Simulation summary

Hf3Ru5B2 in P4/mbm, #127 / r2SCAN meta-GGA / absorption of a small sphere in water (400 to 700 nm) 7.2 μm²/μm³ / absorption of a small sphere in water (700 to 1350 nm) 5.7 μm²/μm³
ScHfZnAl in F-43m, #216 / r2SCAN meta-GGA / absorption of a small sphere in water (400 to 700 nm) 14 μm²/μm³ / absorption of a small sphere in water (700 to 1350 nm) 4.0 μm²/μm³
Y4IrZn3 in P4/mmm, #123 / r2SCAN meta-GGA / absorption of a small sphere in water (400 to 700 nm) 18 μm²/μm³ / absorption of a small sphere in water (700 to 1350 nm) 7.6 μm²/μm³
HoZnSn2 in P4/nmm, #129 / r2SCAN meta-GGA / absorption of a small sphere in water (400 to 700 nm) 11 μm²/μm³ / absorption of a small sphere in water (700 to 1350 nm) 6.1 μm²/μm³
Sc2AlGe2 in P4/mbm, #127 / r2SCAN meta-GGA / absorption of a small sphere in water (400 to 700 nm) 10 μm²/μm³ / absorption of a small sphere in water (700 to 1350 nm) 4.1 μm²/μm³
Sr2ScMg3Sn4 in P-4m2 / r2SCAN meta-GGA / absorption of a small sphere in water (400 to 700 nm) 14 μm²/μm³ / absorption of a small sphere in water (700 to 1350 nm) 8.0 μm²/μm³
NbZn5 in Cmmm / r2SCAN meta-GGA / absorption of a small sphere in water (400 to 700 nm) 11 μm²/μm³ / absorption of a small sphere in water (700 to 1350 nm) 6.0 μm²/μm³
Ni8GaB2 in C2/m / r2SCAN meta-GGA / absorption of a small sphere in water (400 to 700 nm) 21 μm²/μm³ / absorption of a small sphere in water (700 to 1350 nm) 4.4 μm²/μm³
CaMg2In5 in I4/mmm, #139 / r2SCAN meta-GGA / absorption of a small sphere in water (400 to 700 nm) 8.2 μm²/μm³ / absorption of a small sphere in water (700 to 1350 nm) 1.8 μm²/μm³
TiPt9Zn2 in P4/mmm, #123 / r2SCAN meta-GGA / absorption of a small sphere in water (400 to 700 nm) 9.8 μm²/μm³ / absorption of a small sphere in water (700 to 1350 nm) 3.5 μm²/μm³
Ca3Ag4Al7 in C2/m, #12 / r2SCAN meta-GGA / absorption of a small sphere in water (400 to 700 nm) 15 μm²/μm³ / absorption of a small sphere in water (700 to 1350 nm) 4.0 μm²/μm³
Ba3Ge5 in Cmcm, #63 / r2SCAN meta-GGA / absorption of a small sphere in water (400 to 700 nm) 12 μm²/μm³ / absorption of a small sphere in water (700 to 1350 nm) 7.0 μm²/μm³